DD-RSH-CAM gives a Si interstitial defect in rhombohedral Sb2Te3 a r_min(Si–Te), charge state q = +2 of 2.54 Å.
DD-RSH-CAM gives a Si-on-As substitution in α-As2Te3 (on the 4i site with 6 Te neighbours at a mean 2.87 Å) a r_min(Si–Te), charge state q = +1 of 2.64 Å, a magnitude of the Si displacement from its lattice site for defect charge +1 of 0.08 Å, a r_min(Si–Te), charge state q = 0 of 2.68 Å, a magnitude of the Si displacement from its lattice site for defect charge 0 of 0.06 Å, a r_min(Si–Te), charge state q = -1 of 2.72 Å and a magnitude of the Si displacement from its lattice site for defect charge -1 of 0.11 Å.